compound; system; method; remark; mean Bader charge on Sr atoms [e]; mean Bader charge on Hf atoms [e]; mean Bader charge on Zr atoms [e]; mean Bader charge on O atoms [e]
tetragonal (P42/nmc) Hf0.5Zr0.5O2 doped with Sr on 3.12% of the cation sites, with compensating vacancies on 1.56% and uncompensated vacancies on 1.56% of the O sites; σ = 0, single SQS configuration, Zr16Hf15SrO62; r²SCAN+rVV10; the tetragonal cell is distorted, and is tetragonal only on average; 1.60; 2.73; 2.62; -1.36